LaAsTe (Pnma) / r2SCAN+rVV10 / ΔEf: -1.52 eV/atom